Calculated properties

| Formula | Symmetry | Method | Remark | Result |
|---|---|---|---|---|
| TaCu | P4/mmm, No. 123 | DFT (LDA) | - | density of states N(E) averaged over approximately E$_F$ ± 0.2 eV 0.800 states/eV per atom; ⟨v$_F$⟩ 5.473 10⁵ m/s |
| MgZrRhZn | F-43m, No. 216 | DFT-r2SCAN | - | density of states N(E) averaged over approximately E$_F$ ± 0.2 eV 0.646 states/eV per atom; ⟨v$_F$⟩ 4.442 10⁵ m/s; Drude ħω_p (rms average over x, y and z) 4.614 eV; direction-averaged resistivity scaling figure of merit (ρ$_{0λ}$) 10.92 10⁻¹⁶ Ω m² |
| Gd3ScO | Pm-3m | DFT-PBEsol | not the ground state | density of states N(E) averaged over approximately E$_F$ ± 0.2 eV 1.020 states/eV per atom; spin polarisation near the Fermi level -28.69 %; maximum local spin moment 6.950 μB |
| VGeBi | I4mm | DFT-PBEsol | - | density of states N(E) averaged over approximately E$_F$ ± 0.2 eV 0.832 states/eV per atom; ⟨v$_F$⟩ 3.829 10⁵ m/s; modulus of rigidity (Hill average) 47.44 GPa; VRH Young's modulus 120.7 GPa; elastic stiffness c11 176.9 GPa; elastic stiffness c12 93.88 GPa |